In4P2AsSb [R3m], neutral P vacancy defect (Vac_P) (site 2 of 2), 32-atom cell; r2SCAN (remark: doubtful); net spin magnetic moment per cell: 0.481 Bohr magnetons; max. atomic spin moment m_s: 0.059 Bohr magnetons
Fe3Al [Fm-3m], Sn on the Al site (Sn_Al), 25% Sn; PBE; mean density of states in a window of roughly ±0.4 eV centred on E_F: 0.893 states/eV per atom; spin polarization near the Fermi level: -39.94 %; net spin magnetic moment per cell: 24.24 Bohr magnetons; max. atomic spin moment m_s: 2.514 Bohr magnetons
ordered AlTe0.5Se0.5, neutral Se vacancy defect (Vac_Se) in a sheet, 36-atom cell; PBEsol (remark: doubtful); ionization potential: 5.21 eV
rosiaite (PbSb2O6); PBE; computed lowest direct band-gap energy E_dir: 2.341 eV
Na2FeO4 [Cmcm]; HSEsol; computed largest energy gap near the Fermi level: 2.761 eV; computed HOMO-LUMO energy gap ΔE_HL: 2.761 eV; max. atomic spin moment m_s: 1.477 Bohr magnetons
ordered MoSe1.75Te0.25 [P3m1]; HSE06; computed largest energy gap near the Fermi level: 0.940 eV; computed HOMO-LUMO energy gap ΔE_HL: 0.940 eV
GeSi2O6 [C2], neutral Si vacancy defect (Vac_Si), 36-atom cell; PBE (remark: doubtful: the moment doesn't fit the electron count, so bands are partly filled on this k-mesh); computed largest energy gap near the Fermi level: 2.726 eV; computed HOMO-LUMO energy gap ΔE_HL: 0.000 eV
NiMg [Pm-3m], Ag on the Ni site (Ag_Ni), 1 in 16; r²SCAN+rVV10; mean density of states in a window of roughly ±0.4 eV centred on E_F: 0.467 states/eV per atom